Simulation summary

[optB86b-vdW on r²SCAN geometries] trimolybdenum silicide in No. 223, Re_Si defect, chemical-potential range limited by precipitation of the pure elements or by vacancies forming spontaneously, without other compounds as competing phases (remark: not checked against measurements): solution energy (Mo-rich, Re from bulk Re) = 0.68 eV, solution energy (Si-rich, Re from bulk Re) = 1.91 eV
[r²SCAN+rVV10 on r²SCAN geometries] added cobalt atom in amorphous SiO2 of normal density made by bond switching, for q = 0, averaged over cells with only the lowest-energy site of each counted (remark: not checked against measurements; the glass is a bond-switching model): solution energy (against bulk Co) = 3.35 eV, solution energy (against a free Co atom) = -1.54 eV
[PBEsol on r²SCAN geometries] metallic silver in No. 225, Al_Ag defect (remark: not checked against measurements): solution energy (against bulk Al) = -0.64 eV
[PBEsol on r²SCAN geometries] Ta5N6 in P63/mcm, interstitial Sb (remark: not checked against measurements; it pushes an atom of Ta off its site): solution energy (against bulk Sb) = 6.75 eV
[RPBE on r²SCAN geometries] an extra Y atom in amorphous Zr41Si11N48, relaxed from the largest voids, mean over sites (remark: not checked against measurements; a learned potential made the glass; an estimate, as the glass settled further at some sites): solution energy (against bulk Y) = -0.79 eV
[PBEsol on r²SCAN geometries] titanium disilicide in No. 70, Ca_Si defect, chemical-potential range limited by precipitation of the pure elements or by vacancies forming spontaneously, without other compounds as competing phases (remark: not checked against measurements): solution energy (Ti-rich, Ca from bulk Ca) = 2.21 eV, solution energy (Si-rich, Ca from bulk Ca) = 3.21 eV
[DFT (r2SCAN)] nickel disilicide in No. 225, W_Si defect, chemical-potential range limited by precipitation of the pure elements or by vacancies forming spontaneously, without other compounds as competing phases (remark: not checked against measurements): solution energy (Ni-rich, W from bulk W) = 1.54 eV, solution energy (Si-rich, W from bulk W) = 1.70 eV
[r²SCAN+rVV10 on rescaled r²SCAN geometries] pentatitanium trisilicide in No. 193, Cl_i defect, lowest-energy site, Cl coordinated by 6 Ti, relative to gas-phase Cl2 (remark: not checked against measurements): solution energy (without zero-point energy) = -1.98 eV, solution energy (with zero-point energy from r2SCAN) = -1.94 eV
[PBEsol on r²SCAN geometries] niobium(III) nitride in No. 187, Ge_Nb defect (remark: not checked against measurements): solution energy (against bulk Ge and bulk Nb) = 4.37 eV
[HSE06 on r²SCAN geometries] isolated Ni atom dissolved interstitially in a-C:H (H atomic fraction 36%), in charge state -1, EF = (E_VBM + E_CBM)/2, averaged over the most favourable site per cell (remark: not checked against measurements; the glass is a bond-switching model): solution energy (against a free Ni atom) = -1.14 eV
[PBEsol on r²SCAN geometries] zirconium boride in No. 191, Si_B defect (remark: not checked against measurements; may not be converged with the cell's size): solution energy (against bulk Si and bulk B) = 2.08 eV
[r²SCAN+rVV10 on rescaled r²SCAN geometries] titanium trialuminide in No. 139, Ar_i defect, Ar replaces Al and the displaced Al goes off-lattice (lowest-energy site), 4 Ti/8 Al neighbours, vs. Ar gas (remark: not checked against measurements; the lowest interstitial has a host atom off its site, which may take a high barrier to reach; in the undisturbed crystal it would dissolve less, bind to vacancies much more strongly and perhaps move faster): solution energy (without zero-point energy) = 8.29 eV, solution energy (with zero-point energy from r2SCAN) = 8.32 eV
[RPBE on rescaled r²SCAN geometries] niobium disilicide in No. 180, V_Nb–B complex, 4 Si around B, vacancy creation plus B insertion, α-boron and elemental Nb reservoirs (remark: not checked against measurements): solution energy (without zero-point energy) = 4.08 eV
[DFT (r2SCAN)] hafnium(IV) carbide in No. 225, Li_Hf defect (remark: not checked against measurements): solution energy (against bulk Li and bulk Hf) = 6.30 eV
[DFT (r2SCAN)] molybdenum monophosphide in No. 187, Pt_P defect (remark: not checked against measurements): solution energy (against bulk Pt and bulk P) = 3.11 eV
[optB86b-vdW on r²SCAN geometries] molybdenum mononitride in No. 62, Pt_Mo defect (remark: not checked against measurements; the perfect host can distort, which makes this less sure): solution energy (against bulk Pt and bulk Mo) = 3.90 eV
[PBEsol on r²SCAN geometries] titanium carbosilicide in No. 194, Re_Si defect (remark: not checked against measurements): solution energy (against bulk Re and bulk Si) = 2.08 eV
[optB86b-vdW on r²SCAN geometries] Mo3Al in No. 223, Ag_Al defect, chemical-potential range limited by precipitation of the pure elements or by vacancies forming spontaneously, without other compounds as competing phases (remark: not checked against measurements): solution energy (Mo-rich, Ag from bulk Ag) = 1.44 eV, solution energy (Al-rich, Ag from bulk Ag) = 2.35 eV
[optB86b-vdW on r²SCAN geometries] vanadium(III) nitride in No. 187, Mn_N defect (remark: not checked against measurements): solution energy (against bulk Mn and N2) = 7.07 eV
[RPBE on r²SCAN geometries] PtAl2 in Fm-3m, Si on Pt's site (remark: not checked against measurements): solution energy (against bulk Si and bulk Pt) = 1.98 eV
[PBEsol on r²SCAN geometries] Ni2Al3 in P-3m1, Si on Al's site, the lowest of the inequivalent sites (remark: not checked against measurements): solution energy (against bulk Si and bulk Al) = -0.12 eV
[rev-vdW-DF2 on r²SCAN+rVV10 geometries] non-crystalline GeSe2, one NH3 molecule, lowest-energy interstitial site of one cell, centre 2.51 Å from the nearest pristine host atom, shortest contact with the host N···Se 2.71 Å (remark: not checked against measurements; a learned potential made the glass; counted from a lower form of the glass): solution energy (from the free gas, negative if bound) = -0.64 eV
[r²SCAN+rVV10 on r²SCAN geometries] interstitial Ag in amorphous La2O3, for q = 0, averaged over cells with only the lowest-energy site of each counted (remark: not checked against measurements; a learned potential made the glass; the glass settled further in some cells): solution energy (against bulk Ag) = 1.60 eV, solution energy (against a free Ag atom) = -1.57 eV
[optB86b-vdW on r²SCAN geometries] IrO2 in P42/mnm, Fe on O's site, rich limits set by the pure elements or spontaneous vacancies, ignoring other compounds (remark: not checked against measurements): solution energy (Ir-rich, Fe from bulk Fe) = 3.16 eV, solution energy (O-rich, Fe from bulk Fe) = 4.58 eV